tetragonal HfZrTa2Si2(100) slab (I4mm), 5.7 Å film
functional: BEEF-vdW
D(E) averaged from about 0.2 eV below to about 0.2 eV above E_F: 1.138 states/eV per atom